DFT results

With PBEsol ΔSCF on HSE06 geometries, we obtain for an O atom (bonded to 3 Hf at 2.02 to 2.21 Å; 2.0 Å from the defect's centre; 3.5 Å into the amorphous HfO2 from the interface) at an O vacancy (charge 0; 2.7 Å into the amorphous HfO2 from the interface) in a stack of all-amorphous HfO$_{2}$-on-SiO$_{2}$ stack (remark: atoms' shifts narrowly missed their lab check; one small model of the interface) a core-level O 1s binding-energy shift (relative to the mean line inside the amorphous HfO2 without the defect) of 0.17 eV, an initial-state part of the O 1s shift (relative to the mean line inside the amorphous HfO2 without the defect) of 0.29 eV and a final-state (screening) part of the O 1s shift (relative to the mean line inside the amorphous HfO2 without the defect) of -0.12 eV. With HSE06 ΔSCF, we obtain for an O atom (bonded to 2 Si at 1.64 Å with an angle of 133°; 2.3 Å from the defect's centre; 0.4 Å into the amorphous SiO2 from the interface) at a regular Si-Si bond (charge 0; 1.4 Å into the Si0.75Ge0.25 from the interface) in a stack of SiO$_{2}$ on the (001) surface of Si$_{0.75}$Ge$_{0.25}$ constrained in plane to the silicon lattice (remark: atoms' shifts narrowly missed their lab check; one small model of the interface; the alloy is an ordered stand-in; atoms move off their sites) a core-level O 1s binding-energy shift (relative to the same atom without the defect) of 0.65 eV. Calculations on interstitial O in InGaZnO4 in P2/m (Ga and Zn ordered in rows, charge 0, on the O site with 1 Ga at 1.94 Å and 3 In at 2.21 to 2.23 Å, atom: O with 1 O at 1.45 Å, 1 Ga at 1.90 Å and 1 In at 2.17 Å, part of the defect) with PBEsol ΔSCF on r2SCAN geometries (remark: such values missed their lab check) yield a core-level O 1s binding-energy shift (relative to the mean over O's sites in the perfect crystal) of 1.65 eV. Calculations on an O atom (neighbours Ga at 1.85 Å (which has 4 O), In at 2.10 Å (5 O), In at 2.19 Å (6 O)) in amorphous In-Ga-Zn oxide (In:Ga:Zn = 3:1:1) (defect-free, quenched sample 2) with HSE06 ΔSCF on r2SCAN geometries (remark: not checked against measurements; a learned potential made the glass) yield a core-level O 1s binding-energy shift (relative to its element's mean in the defect-free film) of 0.33 eV. Calculations on an O atom (of a hydroxyl; neighbours Ga at 2.00 Å (which has 4 O), In at 2.28 Å (5 O), Zn at 2.37 Å (5 O); H at 0.974 Å; 0.97 Å from the defect) at interstitial H (charge +1; as a hydroxyl; nearest metals Ga at 2.4 Å, Zn at 2.8 Å, In at 2.8 Å, In at 3.4 Å and In at 3.5 Å) in a-In–Ga–Zn–O with cation ratio In:Ga:Zn = 2:3:1 with HSE06 ΔSCF on r2SCAN geometries (remark: a learned potential made the glass; without the cell's charged background, about 0.2 eV higher per unit of positive charge) yield a core-level O 1s binding-energy shift (relative to its element's mean in the defect-free film) of 2.13 eV. With r2SCAN ΔSCF on HSE06 geometries, we obtain for an O atom (bonded to 3 Hf at 2.03 to 2.11 Å; 2.6 Å from the defect's centre; 5.2 Å into the amorphous HfO2 from the interface) at an O vacancy (charge 0; 4.2 Å into the amorphous HfO2 from the interface) in a stack of HfO2 on Si(001) (remark: atoms' shifts narrowly missed their lab check; one small model of the interface) a core-level O 1s binding-energy shift (relative to the same atom without the defect) of 0.01 eV. With HSE06 ΔSCF, we obtain for an O atom (bonded to 2 Si at 1.62 Å with an angle of 127°; 5.0 Å into the amorphous SiO2 from the interface) in a stack of SiO$_{2}$/Ge(001) (remark: atoms' shifts narrowly missed their lab check; one small model of the interface) a core-level O 1s binding-energy shift (relative to the mean line inside the amorphous SiO2) of -0.03 eV. With r2SCAN ΔSCF on HSE06 geometries, we obtain for an O atom (bonded to 3 Si at 1.76 to 1.85 Å; 1.8 Å from the defect's centre; 4.3 Å into the amorphous SiO2 from the interface) at a Si dangling bond (backed by three O) (charge +1; 3.4 Å into the amorphous SiO2 from the interface) in a stack of SiO$_{2}$/Si(001) (remark: atoms' shifts narrowly missed their lab check; one small model of the interface) a core-level O 1s binding-energy shift (relative to the mean line inside the amorphous SiO2 without the defect) of 2.68 eV. Calculations on an O atom (bonded to 3 Zr at 2.06 to 2.11 Å; 4.2 Å into the amorphous ZrO2 from the electrode's outer plane) in a stack of metal-insulator-metal stack (amorphous ZrO$_{2}$, TiN(001) electrodes) with r2SCAN ΔSCF (remark: atoms' shifts narrowly missed their lab check; one small model of the interface; the stack has a lower, rebuilt form; the shift's zero is unsure by a few tenths of an eV) yield a core-level O 1s binding-energy shift (relative to the mean line 3 to 5.5 Å from the metal in the amorphous ZrO2) of 0.33 eV. With HSE06 ΔSCF on r2SCAN geometries, we obtain for an O atom (neighbours Ga at 1.87 Å (which has 4 O), Zn at 2.12 Å (4 O), Zn at 2.12 Å (4 O), In at 2.39 Å (6 O); 3.96 Å from the defect) at an O vacancy holding one H (charge +1; as H on metal; the missing O was bonded to 2 In and 2 Zn; nearest metals In at 1.9 Å, Zn at 2.5 Å, In at 2.6 Å, Zn at 3.0 Å and Zn at 3.4 Å) in a-In–Ga–Zn–O with cation ratio In:Ga:Zn = 1:1:2 (remark: not checked against measurements; a learned potential made the glass; without the cell's charged background, about 0.2 eV higher per unit of positive charge) a core-level O 1s binding-energy shift (relative to its element's mean in the defect-free film) of 0.06 eV. With PBEsol ΔSCF on r2SCAN geometries, we obtain for the Ga$_{Si}$–C$_{Si}$ center in α-quartz SiO$_{2}$ in P3$_{2}$21 (charge -1, atom: O with 1 C at 1.33 Å and 1 Ga at 1.85 Å, 1.3 Å from the defect) (remark: such values missed their lab check) a core-level O 1s binding-energy shift (relative to the perfect crystal) of -1.47 eV. Calculations on an O atom (bonded to S, and to Al of the surface) of intact adsorbed SO2 on bare RuAl(110) (coverage 1.00 per nm²) with PBEsol ΔSCF on r2SCAN+rVV10 geometries (remark: not checked against measurements) yield a core-level O 1s binding-energy shift (relative to O bonded to S in gaseous SO2, after adding the adsorbate-free surface's work function) of -4.79 eV. Calculations on an O atom (of a hydroxyl; neighbours In at 2.24 Å (which has 5 O), In at 2.35 Å (6 O), In at 2.48 Å (4 O); H at 0.968 Å; 0.97 Å from the defect) at interstitial H (charge -1; as a hydroxyl; nearest metals In at 2.7 Å, In at 2.8 Å, In at 2.9 Å, Ga at 2.9 Å and Ga at 2.9 Å) in a-In–Ga–Zn–O with cation ratio In:Ga:Zn = 2:1:1 with LAK ΔSCF on r2SCAN geometries (remark: a learned potential made the glass; metals trap two of the electrons, and in HSE06 such forms are almost never as stable as charge +1; includes a lasting rearrangement of the glass; without the cell's charged background, about 0.2 eV higher per unit of positive charge) yield a core-level O 1s binding-energy shift (relative to its element's mean in the defect-free film) of 1.71 eV. With PBEsol ΔSCF on r2SCAN+rVV10 geometries, we obtain for an O atom (in C2H7HfO3; bonded to H and Hf) of the adsorbed product of the step O-Hf(OMe)3* + H2O → O-Hf(OH)(OMe)2* + MeOH (earlier: Hf(OMe)4 monomer binds at O-H and loses OMe as MeOH) on surface-hydroxylated m-HfO$_{2}$($\bar{1}$11) (2.3 OH_t and 2.3 OH_br per nm²) (coverage = 0.76/nm2) (remark: not checked against measurements; the product may have lower forms) a core-level O 1s binding-energy shift (relative to O bonded to 2 H in gaseous H2O) of -2.85 eV. With r2SCAN ΔSCF, we obtain for a random atom in non-crystalline In-Ga oxide of metal composition In:Ga = 3:1 (defectless) (remark: not checked against measurements; a learned potential made the glass) a core-level O 1s binding-energy shift (relative to its element's mean in the defect-free film, mean over 32 sites) of 0.12 eV, a core-level O 1s binding-energy shift (relative to its element's mean in the defect-free film, lowest of 32 sites) of -0.73 eV, a core-level O 1s binding-energy shift (relative to its element's mean in the defect-free film, highest of 32 sites) of 0.95 eV, a scatter (1σ) of the core-level O 1s binding-energy shift (over 32 sites) of 0.37 eV, a core-level O 1s binding-energy shift (relative to its element's mean in the defect-free film, mean over the 8 sites where it's bonded to 2 In and 1 Ga) of 0.26 eV and a core-level O 1s binding-energy shift (relative to its element's mean in the defect-free film, mean over the 6 sites where it's bonded to 3 In) of -0.29 eV. Calculations on an O atom (of a hydroxyl; neighbours Zn at 2.02 Å (which has 4 O), In at 2.16 Å (5 O), In at 2.34 Å (6 O); H at 1.010 Å; 1.01 Å from the defect) at interstitial H (charge +1; as a hydroxyl; nearest metals Zn at 2.4 Å, Zn at 2.6 Å, Zn at 2.6 Å, In at 2.7 Å and In at 2.8 Å) in amorphous In-Zn oxide (In:Zn = 1:2) with LAK ΔSCF on r2SCAN geometries (remark: a learned potential made the glass; without the cell's charged background, about 0.2 eV higher per unit of positive charge) yield a core-level O 1s binding-energy shift (relative to its element's mean in the defect-free film) of 1.63 eV. With HSE06 ΔSCF on r2SCAN geometries, we obtain for an O atom (neighbours Ga at 1.90 Å (which has 3 O), Ga at 1.90 Å (5 O), Ga at 1.91 Å (4 O); H at 2.21 Å; 1.67 Å from the defect) at an O vacancy holding one H (charge -1; as H on metal; the missing O was bonded to 3 Ga; nearest metals Ga at 1.8 Å, Ga at 1.9 Å, Ga at 2.3 Å, Zn at 3.1 Å and Zn at 3.2 Å) in non-crystalline Ga-Zn oxide of metal composition Ga:Zn = 1:1 (remark: not checked against measurements; a learned potential made the glass; metals trap two of the electrons, and in HSE06 such forms are almost never as stable as charge +1; without the cell's charged background, about 0.2 eV higher per unit of positive charge) a core-level O 1s binding-energy shift (relative to its element's mean in the defect-free film) of -0.14 eV. With r2SCAN ΔSCF on r2SCAN+rVV10 geometries, we obtain for an O atom (in a molecule with no bond to the surface; bonded to C; accepting an H bond from N) of intact adsorbed acetic acid on β-Si3N4(0001) with 6.0 NH2 and 6.0 NH per nm² (coverage 0.67 per nm²) (remark: not checked against measurements) a core-level O 1s binding-energy shift (relative to O bonded to C in gaseous AcOH) of -2.35 eV, an initial-state part of the O 1s shift (relative to O bonded to C in gaseous AcOH) of -1.09 eV and a final-state (screening) part of the O 1s shift (relative to O bonded to C in gaseous AcOH) of -1.26 eV. Calculations on an O atom (neighbours Ga at 1.95 Å (which has 4 O), Zn at 2.08 Å (4 O), In at 2.12 Å (6 O), In at 2.27 Å (6 O); 2.77 Å from the defect) at an O vacancy holding two H (charge 0; as two H on metals; the missing O was bonded to 2 In, 1 Ga and 1 Zn; nearest metals Zn at 1.9 Å, In at 2.2 Å, Ga at 2.3 Å, In at 2.6 Å and Zn at 3.1 Å) in a-In–Ga–Zn–O with cation ratio In:Ga:Zn = 2:1:2 with r2SCAN ΔSCF (remark: not checked against measurements; a learned potential made the glass; includes a lasting rearrangement of the glass) yield a core-level O 1s binding-energy shift (relative to its element's mean in the defect-free film) of 0.17 eV. With r2SCAN ΔSCF, we obtain for a hydroxyl's O at an O vacancy holding two H (charge +2) in a-In–Ga–Zn–O with cation ratio In:Ga:Zn = 1:3:2 (remark: a learned potential made the glass; without the cell's charged background, about 0.2 eV higher per unit of positive charge; some sites include a lasting rearrangement of the glass) a core-level O 1s binding-energy shift (relative to its element's mean in the defect-free film, mean over 6 sites) of 1.65 eV, a core-level O 1s binding-energy shift (relative to its element's mean in the defect-free film, lowest of 6 sites) of 1.03 eV and a core-level O 1s binding-energy shift (relative to its element's mean in the defect-free film, highest of 6 sites) of 2.32 eV. With r2SCAN ΔSCF on r2SCAN+rVV10 geometries, we obtain for a surface O atom (bonded to 4 La; 1.1 Å below the adsorbate-free surface's top heavy atom) beside reacted acetic acid (split into C2H3O2 (on La) and H (on O)) on bare hexagonal La2O3(0001) (coverage 0.83 per nm²) (remark: its lab check passed, but had no case like this; the substrate's O line converged slowly; other products may be lower; a little less sure, as it converged slowly) a core-level O 1s binding-energy shift (relative to the substrate's own line) of -0.21 eV and a final-state (screening) part of the O 1s shift (relative to the substrate's own line) of 0.15 eV. With LAK ΔSCF on r2SCAN geometries, we obtain for an O atom (neighbours Zn at 1.83 Å (which has 3 O), Ga at 1.88 Å (5 O), Zn at 2.15 Å (5 O), In at 2.33 Å (6 O); 2.44 Å from the defect) at an O vacancy holding one H (charge -1; as H on metal; the missing O was bonded to 1 Ga and 3 Zn; nearest metals Zn at 1.7 Å, Zn at 1.8 Å, Zn at 2.3 Å, Ga at 2.8 Å and In at 3.5 Å) in amorphous In-Ga-Zn oxide (In:Ga:Zn = 1:2:1) (remark: not checked against measurements; a learned potential made the glass; metals trap two of the electrons, and in HSE06 such forms are almost never as stable as charge +1; without the cell's charged background, about 0.2 eV higher per unit of positive charge) a core-level O 1s binding-energy shift (relative to its element's mean in the defect-free film) of -0.01 eV. With LAK ΔSCF on r2SCAN geometries, we obtain for an O atom (neighbours Ga at 1.86 Å (which has 4 O), Zn at 1.95 Å (4 O), Zn at 2.00 Å (3 O), Zn at 2.24 Å (4 O); 2.69 Å from the defect) at an O vacancy (charge 0; the missing O was bonded to 4 Zn; nearest metals Zn at 1.6 Å, Zn at 1.7 Å, Zn at 1.8 Å, Zn at 1.9 Å and Zn at 2.7 Å) in a-In–Ga–Zn–O with cation ratio In:Ga:Zn = 1:3:6 (remark: not checked against measurements; a learned potential made the glass) a core-level O 1s binding-energy shift (relative to its element's mean in the defect-free film) of -0.13 eV. With PBEsol ΔSCF on r2SCAN+rVV10 geometries, we obtain for an O atom (bonded to H and C; donating an H bond to N) of intact adsorbed acetic acid on clean TiN(100) (coverage = 0.86/nm2) (remark: not checked against measurements; the hole is probably overscreened in this small cell) a core-level O 1s binding-energy shift (relative to O bonded to H and C in gaseous AcOH, after adding the adsorbate-free surface's work function) of -3.61 eV.